Computed values

In3Ga3Sb2As2P2 (Cm) by HSE12 → volume 26.4 Å³/atom